Computed values

Calculations on Sc₅Se₇(001) surface [C2/m, no. 12] (Se termination above Sc) with r²SCAN yield a work function of 4.46 eV.
With r²SCAN, we obtain for the (111) surface of Ti6ZnBi [Pm-3] (ending in Zn over 3 Ti) a work function of 3.71 eV.
With r²SCAN, we obtain for the (010) surface of Ca2RhCuIn [Imm2] (ending in Ca over RhCuIn) a work function of 2.23 eV.
Calculations on Sr₃MgRh₃(010) surface [Cmcm, no. 63] (2 Sr termination above Rh) with r²SCAN yield a work function of 2.19 eV.
Calculations on Cu₂CdSnTeSe₃(110) surface [Cm, no. 8] (half a plane of Te termination above Cd) with r2SCAN+rVV10 yield a work function of 5.01 eV.
With r²SCAN, we obtain for the (101) surface of ZrNbO4 [I41md] (ending in Zr over O) a work function of 2.11 eV.
With r²SCAN, we obtain for the (001) surface of TbPd2Si2 [I4/mmm] (ending in half a plane of Si over Tb) a work function of 4.27 eV.
Calculations on the (010) surface of SrIrO4 [Pbcm] (ending in 2 O over O) with r²SCAN yield a work function of 6.43 eV.
With r²SCAN, we obtain for SrZn₂(110) surface [Imma, no. 74] (half a plane of Sr termination above Zn) a work function of 2.88 eV.
Calculations on Zr₄SbAsP₂(0001) surface [P6̄m2, no. 187] (Zr termination above P, Zr and As) with r²SCAN yield a work function of 3.93 eV.
Calculations on BaPd₂SnBi(001) surface [P2₁/m, no. 11] (half a plane of Ba termination above Pd) with r2SCAN+rVV10 yield a work function of 1.84 eV.
Calculations on the (001) surface of Sc5SiSe5 [C2/m] (ending in Se over ScSe) with r²SCAN yield a work function of 5.60 eV.
Calculations on BaMg₂Ge₂(101) surface [I4/mmm, no. 139] (Mg termination above Ge) with r²SCAN yield a work function of 3.84 eV.
With r²SCAN, we obtain for MnPd₄(121) surface [I4/m, no. 87] (MnPd₄ termination above MnPd₄) a work function of 4.92 eV.
With r²SCAN, we obtain for Sc₆Se₂S(010) surface [P2₁/c, no. 14] (Sc termination above S) a work function of 3.06 eV.
Calculations on B19 TiAu(001) surface [Pmma, no. 51] (Au termination above Ti) with r²SCAN yield a work function of 4.38 eV.
With r²SCAN, we obtain for Sc₅Si₂Te(110) surface [I4/mcm, no. 140] (2 Sc termination above Si) a work function of 2.99 eV.
With r²SCAN, we obtain for the (001) surface of CaRhSn2 [Cmcm] (ending in Sn over CaRh) a work function of 4.13 eV.
Calculations on AlZr₃N₂(0001) surface [P6₃/mmc, no. 194] (Al termination above Zr) with r²SCAN yield a work function of 4.05 eV.
Calculations on Zr₃Ga₂(110) surface [P4/mbm, no. 127] (Zr termination above 2 Zr) with r²SCAN yield a work function of 3.87 eV.
Calculations on the (110) surface of Cs9Tl4O3 [I23] (ending in Cs over Cs, O (out of CsO) and 2 Cs) with r²SCAN yield a work function of 1.90 eV.
Calculations on VW₂Al(100) surface [Ama2, no. 40] (VWAl termination above W) with r²SCAN yield a work function of 4.56 eV.
Calculations on PrCo₂B₂C(001) surface [I4/mmm, no. 139] (half a plane of PrC termination above B) with r²SCAN yield a work function of 1.94 eV.
Calculations on La₂Zn₁₇(112̄0) surface [R3̄m, no. 166] (2 Zn termination above Zn) with r²SCAN yield a work function of 4.14 eV.
With r²SCAN, we obtain for HfNiCuIn(100) surface [F4̄3m, no. 216] (NiCu termination above HfIn) a work function of 4.44 eV.
With r²SCAN, we obtain for the (100) surface of Co4Pt5 [I4/mmm] (ending in half a plane of Co2Pt over 3 Pt) a work function of 4.91 eV.
Calculations on L21 Ni₂TaGa(111) surface (Ga termination above Ni) with r²SCAN yield a work function of 4.62 eV.
With r²SCAN, we obtain for the (100) surface of Heusler Pd2HfAl [Fm-3m] (ending in half a plane of Pd over HfAl) a work function of 4.21 eV.
Calculations on SmCo₂In(100) surface [Pmma, no. 51] (half a plane of Co termination above SmCoIn) with r²SCAN yield a work function of 3.80 eV.
Calculations on V₂W₂Mo₃(001) surface [C2/m, no. 12] (V termination above W) with r²SCAN yield a work function of 3.69 eV.
With r²SCAN, we obtain for Y₅Mg₁₃Cu₅(001) surface [Cmcm, no. 63] (half a plane of Mg termination above Mg and Mg) a work function of 3.35 eV.
With r²SCAN, we obtain for the (100) surface of delta-NiIn [Pm-3m] (ending in half a plane of In over Ni) a work function of 4.00 eV.